Simulation summary

With r2SCAN meta-GGA, we obtain for hexagonal ScCo$_{3}$Ga$_{2}$ in P6/mmm an E$_{form}$ of -0.29 eV atom⁻¹.

Calculations on LaBrClF in R3m with r2SCAN+rVV10 yield an E$_{form}$ of -3.23 eV atom⁻¹.

With r2SCAN meta-GGA, we obtain for CuGa4 in Cmmm an E$_{form}$ of 0.01 eV atom⁻¹.

With r2SCAN+rVV10, we obtain for orthorhombic Na$_{2}$ZnSn$_{2}$S$_{6}$ in Fdd2 an E$_{form}$ of -0.85 eV atom⁻¹.

Calculations on monoclinic HgRuF$_{5}$ in C2/c with r2SCAN+rVV10 yield an E$_{form}$ of -1.74 eV atom⁻¹.

With r2SCAN+rVV10, we obtain for tetragonal K$_{2}$RaSnPo$_{4}$ in I$\bar{4}$2m an E$_{form}$ of -0.95 eV atom⁻¹.

Calculations on SrCaIn4O8 in R3m with r2SCAN meta-GGA yield an E$_{form}$ of -2.15 eV atom⁻¹.

Calculations on monoclinic SrMg$_{9}$Ga$_{3}$ in C2/m with r2SCAN meta-GGA yield an E$_{form}$ of -0.15 eV atom⁻¹.

Calculations on Y2Rh5InSi2 in P4/mbm with r2SCAN meta-GGA yield an E$_{form}$ of -1.01 eV atom⁻¹.

With r2SCAN meta-GGA, we obtain for Mg2Ir6B in Fm-3m an E$_{form}$ of -0.31 eV atom⁻¹.

With r2SCAN meta-GGA, we obtain for tetragonal ScZrS in P4/nmm an E$_{form}$ of -1.33 eV atom⁻¹.

Calculations on orthorhombic Y$_{2}$Ru$_{3}$Ga$_{5}$ in Ibam with r2SCAN meta-GGA yield an E$_{form}$ of -0.58 eV atom⁻¹.